Calculated properties

NaLiTa2O6 (R3) (R3 order with 50% unlike pairs) was studied in r2SCAN+D3(BJ), where its energy relative to the R3 order with 100% unlike pairs equals 156.7 meV/atom.

Within MACE-MPA-0 (machine-learned potential), Mg2LaBiO6 (R3) (R3 order with 50% unlike pairs) is found to have an energy relative to the R3 order with 100% unlike pairs of 46.04 meV/atom.

ZnAl2SnO6 (R3, no. 146) (R3 configuration, 77% heteroatomic pairs) was studied in LDA (remark: doubtful: it includes the strain energy of another functional's geometry), where its energy relative to the R3 order with 100% unlike pairs equals 5.302 meV/atom.

Within PBEsol, Mg2ScWO6 (R3) (R3 order with 12% unlike pairs) is found to have an energy relative to the R3 order with 100% unlike pairs of 156.9 meV/atom.

Mg2YAsO6 (R3) (R3 order with 46% unlike pairs) was studied in AM05 (remark: doubtful: it includes the strain energy of another functional's geometry), where its energy relative to the R3 order with 100% unlike pairs equals -24.59 meV/atom.

Within r2SCAN, Na2MgHgF6 (R3, no. 146) (R3 configuration, 77% heteroatomic pairs) is found to have an energy relative to the R3 order with 100% unlike pairs of -1.493 meV/atom.

Within RPA@r2SCAN, LiSc2BiO6 (R3) (R3 order with 25% unlike pairs) is found to have an energy relative to the R3 order with 100% unlike pairs of -11.80 meV/atom.

LiNaPb2Cl6 (R3) (R3 order with 38% unlike pairs) was studied in HSE06, where its energy relative to the R3 order with 100% unlike pairs equals 17.55 meV/atom.

CdCr2VO6 (R3, no. 146) (R3 configuration, 12% heteroatomic pairs) was studied in PET-OMat-S (machine-learned potential), where its energy relative to the R3 order with 100% unlike pairs equals 20.16 meV/atom.